First-principles data

When GaN (P63mc) with As on 1.39% of the N sites (6.1×10²⁰ cm⁻³) (periodic array of neutral dopants, at the undoped r2SCAN lattice, no spin-orbit coupling) is calculated with TASK on r²SCAN geometries (remark: not checked against measurements), the ΔEV on doping (host-core aligned) is 0.057 eV, the VBM spectral weight is 94 %, the proportion of the VBM wavefunction residing on As is 9.0 %, the doping-induced conduction band edge shift (aligned at the host cores) is 0.034 eV, the spectral weight retained by the conduction band edge is 98 % and the As-projected weight of the conduction-band edge is 0.4 %.
When C on N's site next to Hf on Al's site in wurtzite AlN [P63mc] (charge -1, spin 1/2, about Cs symmetry, nucleus: Al with 1 C at 1.90 Å and 3 N at 1.90 to 1.91 Å, 3.22 Å from the atom with the most spin) is calculated with DFT-HSE06 (remark: the isotropic part lacks core polarization), the ²⁷Al isotropic hyperfine coupling constant is 28.1 MHz and the ²⁷Al anisotropic hyperfine constant b (A∥ = a + 2b) is 0.87 MHz.
When the band of the rock of NH2 bonded to Si (2 modes per cell) at the reacting site after the step N-H* + Si(nPr)(OMe)3 → N-Si(nPr)(OMe)2* + MeOH on (0001) surface of β-Si3N4 bearing 6.0 NH2 and 6.0 NH per square nanometer (supercell cross-section 1.5 nm²) is calculated with r²SCAN+rVV10 (remark: such values missed their lab check in r2SCAN+rVV10; the product may have lower forms), the intensity-weighted mean harmonic frequency is 913 cm-1 and the harmonic wavenumber after deuteration (H → D) is 723 cm-1.
When a Cl atom (bonded to Al, and to Ga of the surface) of intact adsorbed AlMe2Cl on clean GaN(10-10) (θ = 1.01 nm⁻²) is calculated with r²SCAN on r²SCAN+rVV10 geometries (remark: at best metastable, as a reacted form is lower), the Bader atomic charge q(Cl) in the electronic ground state is -0.71 e, the Bader charge of Cl with the core hole (hole charge included) is 0.01 e and the extra electrons in the adsorbate's Bader volumes with the core hole relative to the ground state (overestimate of charge transfer) is 0.22.
When a single vacancy complexed with a sulfur substitutional in diamond (carbon) (at the energy minimum of the migration path) is calculated with DFT-r2SCAN (remark: this method missed its lab check), the Ω_rel at q = 0 is 1.4 Å3.
When a C atom (bonded to O and 2 C) of intact adsorbed hexafluoroacetylacetone (enol) on clean InP(110) (θ = 0.68 nm⁻²) is calculated with r²SCAN on r²SCAN+rVV10 geometries, the Bader atomic charge q(C) in the electronic ground state is 0.63 e, the Bader charge of C with the core hole (hole charge included) is -0.49 e and the extra electrons in the adsorbate's Bader volumes with the core hole relative to the ground state (overestimate of charge transfer) is 0.37.
When rock salt AlN with Zn on 25% of the cation sites and Sn on 25% of the cation sites (stress-free, one quasi-random Al24Zn12Sn12N48 cell) is calculated with DFT-PBEsol (remark: the same calculation in r2SCAN+rVV10 missed its lab check), the energy referenced to the wurtzite polymorph is 386.5 meV per formula unit.
When the wurtzite polymorph of AlN with As substituting for 2.08 of every 100 anions (unstressed, Al48N47As simulation cell, collective (uniform) polarization switching through a layered hexagonal intermediate structure) is calculated with r²SCAN+rVV10, the mean anion displacement relative to the cations is 1.184 angstrom and the effective anion charge averaged over the switching path is -2.96 e.
We ran ωB97M-V/SMD//B3LYP-D4 on the aqueous cleavage of the Ta-O bond of TaO(OH)2-OTaO(OH)2 (a cluster model of Ta2O5) by OH⁻ (1 further explicit water, etchant at 1 mol/L, hydrolysis) (remark: this method missed its lab check; the metal has fewer neighbors than in many solids, so may react far more easily than its film; the metal may hold too few waters; with so few waters the barrier may be far off; ωB97M-V's barriers on metals are below measured ones; forms with a further bridge, which can be much lower, were left out) and found that its activation free energy at 25 °C (largest rise from the reactants or any earlier minimum) is 48.2 kJ mol⁻¹ and its log10 k (Eyring, per bond, k in s⁻¹, 25 °C, 1 M etchant) is 4.3.
We ran transition-state theory on ωB97M-V//r²SCAN+rVV10 on the ligand transfer F* + SiFCl3 → Cl* + SiF2Cl2, which hands Cl to a top Zn atom (originally bonded to 4 F and 1 O) on fluorine-passivated wurtzite ZnO(10-10) with 11.9 fluorine atoms per nm² (1.34 nm^2 surface supercell) (remark: r2SCAN+rVV10 missed its lab check on barriers; the surface is metastable, as it has a lower form) and found that its log10 of the reaction rate per free site (s⁻¹) from the gas at 1 Torr and 150 °C is 0.9, its log10 of the reaction rate per free site (s⁻¹) from the gas at 1 Torr and 250 °C is 0.9, its log10 of the reaction rate per free site (s⁻¹) from the gas at 1 Torr and 350 °C is 0.9, its log10(k/s⁻¹) from the adsorbed state at 150 °C is 6.8, its log10(k/s⁻¹) from the adsorbed state at 250 °C is 7.8 and its log10(k/s⁻¹) from the adsorbed state at 350 °C is 8.5.
We ran DFT-r2SCAN on an O atom (bonded to 3 In and 1 Ga; 2.53 Å from the defect) at an O vacancy (charge +2; the missing O was bonded to 2 In, 1 Ga and 1 Zn; nearest metals Zn at 2.2 Å, Ga at 2.3 Å, In at 2.5 Å, In at 2.5 Å and Ga at 3.2 Å) in a-In–Ga–Zn–O with cation ratio In:Ga:Zn = 4:1:1 (remark: such values missed their lab check; a learned potential made the glass; includes a lasting rearrangement of the glass) and found that its C_Q (e²qQ/h) of ¹⁷O is 2.66 MHz and its quadrupole asymmetry parameter η is 0.71.
We ran rev-vdW-DF2 on an ordered monolayer of the sulfonic acid C12H26O3S (R-SO3H → RSO3* + ½ H2, R = dodecyl) on pristine Au(111) (areal density 3.43 nm⁻², 1-molecule supercell) (remark: not checked against measurements; without the herringbone reconstruction) and found that its monolayer formation energy per molecule from the uncoated substrate and the vapor (negative values favorable) is -0.98 eV, its energy change per unit area on reaction of the gas with the uncoated surface (negative if energy is released) is -3.4 eV/nm² and its work function of the bare surface is 5.46 eV.
When the recoil ejection of AlF from the surface of fluorinated α-Al2O3(0001), with 15.3 bridging F per nm², then modified (O replaced by 2 F: 0.7 per nm²) (AlF given 17.78 eV along the outward surface normal as one unit, bound by 3 Al-F bonds, Al 1.63 Å beneath the top atom, 1.37 nm² cell, T = 0 K, one MD run, leaving fragment counted as the kicked atoms and any ligands that stayed on them, without those that detached) is calculated with r²SCAN molecular dynamics, the fragment rise at 77.67 fs is 3.54 angstrom and the fragment rise at 104.21 fs is 4.02 angstrom.
We ran HSE06 on r²SCAN geometries on an O atom (bonded to 1 Ga and 2 Zn; 2.66 Å from the defect) at an O vacancy (charge +2; the missing O was bonded to 2 Ga and 1 Zn; nearest metals Zn at 1.8 Å, Ga at 2.1 Å, Ga at 2.6 Å, Zn at 3.0 Å and Ga at 3.3 Å) in gallium zinc oxide (amorphous, 2 Ga per 1 Zn) (remark: such values missed their lab check; a learned potential made the glass) and found that its C_Q (e²qQ/h) of ¹⁷O is 5.16 MHz.
We ran rev-vdW-DF2 on the reaction MoCp(CO)(NO)* → MoCp(NO)* + CO* on Mo(321) and found that its breaking Mo-C bond distance at the TS is 3.25 angstrom, its magnitude of the imaginary vibrational wavenumber at the saddle point, slab kept rigid is 111 cm-1, its Bader charge on the adsorbate in the transition state (net) is -2.21 e and its ZPE difference between transition state and initial state is -0.02 eV.
We ran harmonic transition-state theory on RPBE//rev-vdW-DF2 on NH3* → NH2* + H* on acac-precovered Ir(211) (1.6 acac/nm²) (1.82 nm² cell, acac: acetylacetonate) (remark: the layer has a lower arrangement that the search missed; counts from the reactant's rearranged layer; the search may have missed a lower arrangement of the layer; any barrier to entering the layer is left out) and found that its log10(reaction probability per collision from the gas) at 300 °C, site blocking by the layer ignored is -4.8.
When SiH2I2* → SiHI2* + H* on a RuSi(110) slab (CsCl type, Ru/Si-terminated) with a preadsorbed Cl coverage of 7.2 nm⁻² (cell cross-section 0.97 nm^2) is calculated with harmonic transition-state theory on rev-vdW-DF2 (remark: this method missed its lab check on clean surfaces' barriers; the surface itself rearranges; the layer rearranges into a higher form than its reference, and a lower one may exist; any barrier to entering the layer is left out), the log10(reaction probability per collision from the gas) at 300 °C, site blocking by the layer ignored is -5.5.
We ran r²SCAN-D4//ωB97X-D3(BJ) on the gas-phase dissociative electron attachment e⁻ + GeCl3(hfac) → GeCl3⁻ + hfac (hfac: hexafluoroacetylacetonato) (remark: not checked against measurements) and found that its thermodynamic threshold (T = 0 K) is -0.99 eV.
We ran DFT-r2SCAN on In at the Mo(110)/Si-terminated 3C-SiC(111) coincidence interface (solute occupying the most open Mo site, one per 0.84 nm², surface cells matched 6:5, rotated by 19.5°, SiC strained 2.3% and 0.2%) (remark: not checked against measurements; an idealized interface, with no sites tried inside the SiC) and found that its segregation energy relative to a substitutional site in bulk Mo (negative = favorable segregation) is -0.05 eV.
We ran DD-PBE0 on HSE06 geometries on hydrogen at an interstitial site complexed with magnesium replacing boron in cubic BN (boron nitride) [F-43m] (charge -1, spin 1/2, about C3v symmetry, nucleus: N with 4 B at 1.56 to 1.57 Å, 3.09 Å from the atom with the most spin) (remark: this charge is never the stable one) and found that its isotropic part of the nitrogen-14 hyperfine tensor is 5.56 MHz, its ¹⁴N dipolar HFCC A_dip (A∥ = A_iso + 2A_dip) is 0.18 MHz, its CQ(¹⁴N) is -0.01 MHz and its spin density integrated over the atom's Voronoi cell is 0.002 electrons.
When Rh in place of one Si atom 3.1 Å below the Ni-terminated δ-Ni2Si(100) surface (axes b < a < c) is calculated with rev-vdW-DF2 (remark: this method missed its lab check on pure metals; a whole plane shifted sideways, so it may depend on the slab's size), the E_segr from a like site at 3.5 Å depth to this site (negative if exothermic) is -0.02 eV.
When the reaction Ru(cymene)(chd)* → Ru(chd)* + cymene* on Ru(10-15) precovered with 5.9 NH per nm² (1.69 nm² cell, chd: 1,3-cyclohexadiene, cymene: p-cymene) is calculated with rev-vdW-DF2 (remark: this method missed its lab check on clean surfaces' barriers; the barrier may be far too high, as the path may not begin at the reactant's lowest pose; the layer rearranges into a higher form than its reference, and a lower one may exist; the search may have missed a lower arrangement of the layer), the apparent activation energy relative to the gas-phase reactant is -1.20 eV.
We ran RPBE on r²SCAN geometries on vacancy-mediated sodium diffusion in hexagonal AlTi2C [P63/mmc] (Al-site substitutional–vacancy pair, vacancy also on the Al site) (remark: not checked against measurements; a structure wasn't relaxed in its final electronic state; activation energies built on it missed their lab check) and found that its in-plane migration barrier, (001) plane is 0.77 eV and its highest transition-state energy among the impurity hops, referenced to the ground-state impurity–vacancy complex is 0.38 eV.
When dissolved Zn in Os [P63/mmc] is calculated with DFT-r2SCAN (remark: this method missed its lab check on differences between solutes), the equilibrium activation energy for diffusion by the vacancy mechanism, relative to its most stable site is 5.85 eV.
When the aqueous oxidation of the Ge-Si bond of Ge(OH)2-Si on an edge of a ten-atom cage cut from silicon and capped with H, as on a (100) face, with Si elsewhere (a cluster model of SiGe) by peracetic acid (3 further explicit waters, etchant at 1 mol/L, multistep oxidation) is calculated with ωB97M-V/C-PCM//B3LYP-D4 (remark: this method missed its lab check; ωB97M-V's barriers for Ge and SiGe are far above those from measured etch rates), the activation free energy at 25 °C (largest rise from the reactants or any earlier minimum) is 104.7 kJ mol⁻¹ and the log10 k (Eyring, per bond, k in s⁻¹, 25 °C, 1 M etchant) is -5.5.
When an O atom (bonded to H and C, and to La of the surface; donating an H bond to O) of intact adsorbed acetylacetone (enol) on hydroxylated hexagonal La2O3(0001) (10.0 OH/nm²) (θ = 0.83 nm⁻²) is calculated with r²SCAN on r²SCAN+rVV10 geometries (remark: one of several forms of this termination; the surface is metastable, as it has a lower form; at best metastable, as a reacted form is lower; a bond of the surface opens), the Bader atomic charge q(O) in the electronic ground state is -1.25 e.
We ran DFT (LDA) on anatase TiO2 co-doped with 4 Zn and 8 Ta on Ti sites per 12 formula units (most stable arrangement identified, cell fully relaxed at 0 GPa) (remark: the same calculation in r2SCAN+rVV10 missed its lab check; these methods wrongly put other TiO2 phases below rutile) and found that its relative phase energy E − E(rutile) is 106.7 meV per formula unit.
When an In atom (bonded to 6 O; 2.70 Å from the defect) at interstitial H (charge +1; as a hydroxyl; nearest metals Zn at 2.5 Å, Zn at 2.5 Å, In at 2.7 Å, In at 2.7 Å and In at 2.7 Å) in a-In–Ga–Zn–O with cation ratio In:Ga:Zn = 1:1:2 is calculated with DFT-r2SCAN (remark: not checked against measurements; a learned potential made the glass; includes a lasting rearrangement of the glass; without the cell's charged background, about 0.2 eV higher per unit of positive charge; with the core hole its sign may differ), the initial-state ΔBE(In 1s) vs. the In mean in the defect-free film is -0.04 eV and the initial-state In 1s core-level binding energy shift relative to the same atom in the defect-free structure is 0.15 eV.
We ran DFT (LDA) on Ga-doped m-Hf0.25Zr0.75O2 (P21/c), 12.5 cat% Ga, with 3.12% compensating O vacancies (unstressed, disorder represented by a single Zr21Hf7Ga4O62 quasirandom cell) (remark: not checked against measurements) and found that its shortest axis of the pseudocubic unit cell is 5.061 angstrom, its intermediate edge length of the pseudocubic cell is 5.119 angstrom and its max(apc, bpc, cpc) is 5.242 angstrom.
We ran r²SCAN ΔSCF on an added Si atom (bonded to 8 Mo at 2.50 to 2.96 Å; 0.3 Å into the electrode from the electrode's outer plane) at Si on Mo's site (0.3 Å into the electrode from the electrode's outer plane) in a stack of amorphous Al2O3 film with Mo(110) top and bottom electrodes and 6.2 × 10¹⁴ cm⁻² of extra oxygen (remark: atoms' shifts narrowly missed their lab check; one small model of the interface; the stack has a lower, rebuilt form) and found that its Si 2p BE (vs. EF, calibrated to one measured line) is 99.15 eV.
When Hf0.5Zr0.5O2:Ba (Pca2₁, 3.12% cation-site substitution, 1.56% of O sites vacant for charge balance) (0% biaxial strain relative to the polar phase's (111) plane, lowest-energy orientation for this phase, one Zr16Hf15BaO63 SQS cell) is calculated with r²SCAN+rVV10, the effective coordination number around Ba is 7.0, the average length of bonds to Ba is 2.596 angstrom, the effective coordination number around Hf is 6.7, the average length of bonds to Hf is 2.129 angstrom, the effective coordination number around Zr is 6.6 and the average length of bonds to Zr is 2.143 angstrom.
We ran DFT-r2SCAN on yttrium at the Σ9 (221)[1-10] symmetric tilt grain boundary in fcc copper (1 solute atom per 0.77 nm²) (remark: this method missed its lab check) and found that its segregation energy at the most stable site, relative to a substitutional site in bulk Cu (negative = favorable segregation) is -1.32 eV.